First-principles data

Task: estimate the r2SCAN meta-GGA result for one additional H atom incorporated in an amorphous Ni₅₀Zr₅₀ matrix (in one cell, at the highest saddle of the easiest endless path, with nearby atoms Ni 1.65, Zr 2.06, Zr 2.08, Zr 2.14 Å away) (remark: a learned potential made the glass).
Answer: Bader charge of H -0.61 e, rough partial volume of H 2.6 Å³ and largest displacement of a host atom (one of Zr) 0.10 Å

Q: What does ωB97M-V//ωB97X-D3(BJ) give for the gas-phase dissociation SiH2(SMe)⁻ → SiH2⁻ + SMe (remark: not checked against measurements)?
A: The dissociation energy at 0 K is 3.36 eV.

Q: What does DD-PBE0 on r2SCAN+rVV10 geometries give for TiO₂ in the rutile structure with Al on 2 of the Ti sites and 1 O site left vacant in 8 formula units (most stable configuration found, (110)-oriented film, 0% in-plane biaxial strain, Cm symmetry) (remark: not checked against measurements)?
A: The theoretical band gap is 3.78 eV.

Q: What does rev-vdW-DF2 give for the reaction Ni(CH3NC(CH3)NCH2)(Me-amd)* → Ni(Me-amd)* + CH3NC(CH3)NCH2* on Al/Ni-terminated NiAl(110) (Me-amd: N,N'-dimethylacetamidinate) (remark: this method missed its lab check)?
A: The activation barrier from the adsorbed reactant is 0.35 eV.

Q: What does RPBE//r2SCAN+rVV10 give for the reaction SiH4(g) → SiH3* + H* (dissociative adsorption) at the two atoms of one dimer (bare Ge and bare Ge) on clean Ge(001)-2×1, strained by −1.5% in its plane (2.48 nm² cell) (remark: not checked against measurements)?
A: The adsorption energy before reaction (negative if bound) is 0.23 eV and the reaction energy (from the separated reactants to the product) is -0.77 eV.

Task: estimate the r2SCAN+rVV10 result for the etch step (*O)SiF3 + HCl(g) → *OH + SiClF3(g) (HCl breaking the last Si-O back bond; once the site has reacted with 1 HF) on α-quartz SiO2(0001) with 9.7 F per nm² (1.44 nm² cell) (remark: not checked against measurements).
Answer: adsorption energy before reaction (negative if bound) -0.22 eV, reaction energy (from the separated reactants to the separated products) 0.46 eV, reaction energy (from the separated reactants to the adsorbed products, before desorption) 0.00 eV and desorption energy of the gaseous product 0.46 eV

Task: estimate the r2SCAN meta-GGA result for an O atom (bonded to 3 Ga; 2.46 Å from the defect) at interstitial H (charge -1; as H on metal; nearest metals Ga at 1.6 Å, Ga at 2.5 Å, Ga at 2.6 Å, Ga at 2.8 Å and Ga at 3.7 Å) in non-crystalline Ga₂O₃ (remark: not checked against measurements; a learned potential made the glass; usually not the lowest form at this charge; includes a lasting rearrangement of the glass; without the cell's charged background, about 0.2 eV higher per unit of positive charge; with the core hole its sign may differ).
Answer: initial-state O 1s binding-energy shift (relative to its element's mean in the defect-free film) -0.51 eV and initial-state O 1s binding-energy shift (relative to the same atom without the defect) -0.16 eV

Q: What does HSE06 hybrid DFT give for a Si dangling bond (backed by three Si, a centre of the Pb family) near the interface of SiO₂ on fully strained Si₀.₇₅Ge₀.₂₅(110) (a_∥ = a_Si) (1.0 angstroms inside the Si₀.₇₅Ge₀.₂₅ from interface 1) (remark: one site in one model; this method failed its lab check on Si and SiC)?
A: The transition level above valence band of Si0.75Ge0.25 (0/-1) is 0.64 eV, the transition level below conduction band of Si0.75Ge0.25 (0/-1) is 0.25 eV, the transition level above valence band of amorphous SiO2 (0/-1) is 4.46 eV and the transition level below conduction band of amorphous SiO2 (0/-1) is 3.02 eV.